Calculated properties

We ran r2SCAN+rVV10 on a Cs2GeSe3(11-1) slab [C2/m, #12] (Cs-terminated, with Se beneath) and found that its surface energy γ is 0.2 J/m2.

When a Pt4Si(113) slab [P4/nmm, #129] (terminated by 2 Pt, with Si beneath) is calculated with r2SCAN, the surface energy γ is 1.6 J/m2.

We ran r2SCAN on the (001) surface of MoCo2B4 [Immm] (ending in Co over B) and found that its surface energy γ is 2.5 J/m2.

We ran r2SCAN on a Ba2PtZn2(100) slab [C2/m, #12] (Ba-terminated, with Zn beneath) and found that its surface energy γ is 0.6 J/m2.